| crystal | case | method | remark | entropy change of the reaction at 298 K and 1 bar [J/(mol K)] | ZPE contribution to the enthalpy of reaction [kJ mol⁻¹] |
|---|---|---|---|---|---|
| gas-phase insertion pathway from In(CH3)3 + SiCl2 to In(SiCl2CH3)(CH3)2 | - | ωB97X-D3(BJ) | - | -161.3 | 9.6 |
| gas-phase ligand exchange Rh(acac)3 + AlH3 → RhH(acac)2 + AlH2(acac) | acac: acetylacetonate | ωB97X-D3(BJ) | - | 44.4 | 8.6 |
| gas-phase reaction Mo(cyclo[CH2CHCHCHCHCHCH])(CO)2 + SiH(OSiH3)3 → MoH(cyclo[CH2CHCHCHCHCHCH])(Si(OSiH3)3)(CO)2 | second reactant: a molecular model of a hydride; surface modeled: silica | ωB97X-D3(BJ) | the bond is only partly broken in the product | -210.6 | 5.8 |
| gas-phase formation of Mo(SiH3)Cl3 and SiH3Cl from MoCl4 and Si2H6 by silylation | - | ωB97X-D3(BJ) | - | 10.7 | 2.6 |
| the gas-phase ligand exchange HfCl4 + Al(CH3)3 → Hf(CH3)Cl3 + Al(CH3)2Cl | - | ωB97X-D3(BJ) | - | 20.8 | -0.6 |
| gas-phase oxidative addition Ru(chd)(CO)2 + H2O → RuH(chd)(OH)(CO)2 | chd: 1,3-cyclohexadiene | ωB97X-D3(BJ) (ωB97X-V for some structures) | a species has a lower, rearranged form | -140.8 | 1.2 |
| the gas-phase oxidative addition IrCp(CO) + SiH4 → IrH(SiH3)Cp(CO) | - | ωB97X-D3(BJ) | - | -156.5 | 11.4 |
| gas-phase ligand-exchange reaction Rh(CH2CHCH2)3 + Al(CH3)2Cl → Rh(CH2CHCH2)2Cl + Al(CH2CHCH2)(CH3)2 | - | ωB97X-D3(BJ) | - | 25.9 | -3.6 |
| gas-phase ligand-exchange reaction SiHCl3 + Zn(C2H5)2 → SiHCl2CH2CH3 + Zn(C2H5)Cl | - | ωB97X-D3(BJ) | - | -1.9 | 3.5 |
| homogeneous gas reaction MoOF4 + N2H4 → Mo(NH2NH)(OH)F4 (addition route) | - | ωB97X-D3(BJ) | - | -172.1 | 7.4 |
| gas-phase reaction Si(CH3)3(N(CH3)2) + Si(OH)(CH3)(OSiH3)2 → Si(CH3)(OSiH3)2(OSi(CH3)3) + HN(CH3)2 | second reactant: a molecular model of a silanol beside a methyl; surface modeled: a low-k organosilicate | ωB97X-D3(BJ) | - | -29.8 | 5.6 |
| formation of RuH(CH3O)(CO)4 from Ru(CO)4 and CH3OH by gas-phase oxidative addition | - | ωB97X-D3(BJ) | - | -167.7 | -1.6 |